Calculated properties

HSE06 run on silicon carbide in Imm2, No. 44, under 4 GPa pressure finished: theoretical band gap = 1.07 eV [experiment: SiC (6H, P63mc) at ambient pressure: band gap = 3.0 eV (300 K)]
HSE06 run on F4La2SrTe2 in I4/mmm, No. 139 finished: mass per unit volume = 6.077 g/cm3, nearest-neighbor distance averaged over all atoms = 2.716 Å, lattice parameter along the a axis = 4.233 Å, c-axis length = 21.25 Å, ⟨d⟩ from the Te site to its 9 NNs = 3.386 Å
r²SCAN+D3(BJ)-ATM run on cesium hexachloroantimonate in R-3, No. 148, biaxially strained by +2.4% in the (0001) plane (remark: without LO-TO splitting) finished: top zone-centre optical mode = 323 1/cm
r2SCAN run on AlAs3Ga2 in I-4m2, No. 119 finished: volume per atom = 22.8 Å³ per atom